First-principles data

[GGA-PBEsol] ordered HgIn0.5Al0.5Cl2 [Cm]: cell volume per atom = 29.9 Å³ per atom